{"formula": "H_i point defect near the interface of a-La₂O₃ on a-SiO₂", "case": "4.2 Å into the amorphous SiO2 from interface 1, bonded to 1 O at charge +1, bonded to 1 Si at charge -1", "xc": "hybrid DFT (HSE06)", "remark": "one site in one model; a metastable level; its depth differs with its charge; this method missed its lab check", "thermodynamic transition level ε(0/-1) relative to the valence band maximum of amorphous La₂O₃ [eV]": 1.99, "E_CBM(a-La₂O₃) − ε(0/-1) [eV]": 2.74, "thermodynamic transition level ε(0/-1) relative to the valence band maximum of amorphous SiO₂ [eV]": 4.00, "E_CBM(a-SiO₂) − ε(0/-1) [eV]": 3.47}
{"formula": "Al₀.₇₅Sc₀.₂₅N in the NaCl (B1) structure containing 4.17% calcium and 4.17% silicon on the metal sites", "case": "stress-free, one quasi-random Al32Sc12Si2Ca2N48 cell", "xc": "r2SCAN+rVV10", "remark": "this method missed its lab check", "energy difference from the wurtzite phase, E − E_wurtzite [meV per formula unit]": 201.8}